Simulation summary

compound; symmetry; case; functional; result
LaPtGaO6; P312, no. 149; -; RPA@r2SCAN; heat of formation -1.6 eV per atom
Fe2Pd2Ni3; C2/m, no. 12; -; PBEsol; net spin moment 1.2 μ_B/atom
In6PAs5; R3, no. 146; -; BLYP; calculated electronic band gap 0.0 eV
MgSc2TiO; P4/mmm, no. 123; -; mBEEF; D(E) averaged from about 0.2 eV below to about 0.2 eV above EF 0.733 states/eV per atom
Hf2InTe4; P2/m; -; PBEsol; heat of formation -0.6 eV per atom
MgTiNi4; F-43m, no. 216; -; SevenNet-l3i5 (machine-learned potential); frequency of the lowest Γ-point optical mode (negative values denote imaginary frequencies) 92.91 1/cm
SrLaAgZn; Pm, no. 6; -; r2SCAN; "lattice parameter along the a axis 4.099 Å; b-axis length 4.812 Å; lattice constant c 6.338 Å; mass per unit volume 5.609 g/cc; average distance from each atom to its closest neighbor 3.071 Å"
BaPbTa2O6; P4/mmm; +2% biaxial strain in the (001) plane; vdW-DF3-opt1; D(E) averaged from about 0.2 eV below to about 0.2 eV above EF 0.362 states/eV per atom
InSnCu2; P-6m2, no. 187; -; LDA; D(E) averaged from about 0.4 eV below to about 0.4 eV above EF 0.326 states/eV per atom
Hf2MoC2N; Imm2; -; PBEsol; volume 11 Å3/atom
Mg2Cd5Se7; R3m; -; r2SCAN; "mass per unit volume 4.908 g/cc; average distance from each atom to its closest neighbor 2.619 Å; lattice parameter along the a axis 4.302 Å; lattice constant c 73.68 Å; mean Se-site bond distance (CN = 4) 2.634 Å"
CaNiGe2; Cmcm, no. 63; -; PBEsol; heat of formation -0.6 eV per atom